DFT results

With MACE-MPA-0+D3(BJ) (machine-learned potential), we obtain for the (101) surface of Ba3 Lu2 O6 [I4/mmm] (slab thickness = 8.4 Å) a surface energy of 0.9 J/m2.

Calculations on the (010) surface of Ga1 N5 Sc4 [Immm] (slab thickness = 8.9 Å) with DFT-r2SCAN yield a surface energy of 1.2 J/m2.

With PET-MAD-S 1.6 (machine-learned potential), we obtain for the (100) surface of Sn2 Ta1 [Fddd] (slab thickness = 5.6 Å) a surface energy of 1.1 J/m2.

Calculations on the (110) surface of Mg5Pd [P4/mmm] (9.1 Å film) with DFT-HSE06 (remark: doubtful: it includes the strain energy of another functional's geometry) yield a surface energy of 0.8 J/m2.

With HISS, we obtain for the (100) surface of MoSi2-type Au2Al [I4/mmm] (slab thickness = 11.7 Å) (remark: doubtful: it includes the strain energy of another functional's geometry) a surface energy of 1.3 J/m2.

With DFT-r2SCAN, we obtain for the (010) surface of Ca3 Co4 Ga2 [C2/m] (slab thickness = 4.1 Å) (remark: doubtful: it includes the strain energy of another functional's geometry) a surface energy of 1.1 J/m2.

With SevenNet-0 (machine-learned potential), we obtain for the (11-20) surface of C1 Hf2 Sn1 [R3m] (slab thickness = 6.6 Å) a surface energy of 1.7 J/m2.

With DFT (LDA), we obtain for the (100) surface of Mg1 Si1 Sr1 [Pnma] (slab thickness = 11.6 Å) (remark: doubtful: it includes the strain energy of another functional's geometry) a surface energy of 1.2 J/m2.

With DFT-HSE06, we obtain for the (001) surface of NiAu6Cu5 [Immm] (11.9 Å film) (remark: doubtful: it includes the strain energy of another functional's geometry) a surface energy of 1.1 J/m2.

Calculations on the (100) surface of Al2 Ca1 Zn2 [I4/mmm] (slab thickness = 8.2 Å) with DFT (LDA) (remark: doubtful: it includes the strain energy of another functional's geometry) yield a surface energy of 1.2 J/m2.

With DFT-HSE06, we obtain for the (110) surface of Ca3CuN2O [P4/mmm] (4.9 Å film) (remark: doubtful: it includes the strain energy of another functional's geometry) a surface energy of 0.7 J/m2.

Calculations on the (11-20) surface of WC-type ZrSe (slab thickness = 15.9 Å) with DFT (LDA) (remark: doubtful: it includes the strain energy of another functional's geometry) yield a surface energy of 1.7 J/m2.

Calculations on the (100) surface of Gd1 Mn2 Si2 [I4/mmm] (slab thickness = 5.8 Å) with DFT-PBEsol yield a surface energy of 2.3 J/m2.

With SevenNet-l3i5 (machine-learned potential), we obtain for the (10-10) surface of Ti3TaNb2Ru6 [P-3m1] (3.8 Å film) a surface energy of 2.2 J/m2.

With MACE-MPA-0 (machine-learned potential), we obtain for the (010) surface of Fe2 Ge1 O5 [Cmcm] (slab thickness = 9.8 Å) a surface energy of 0.9 J/m2.

Calculations on the (100) surface of CaRuNiGa2 [I-4m2] (8.3 Å film) with DFT-PBEsol yield a surface energy of 1.5 J/m2.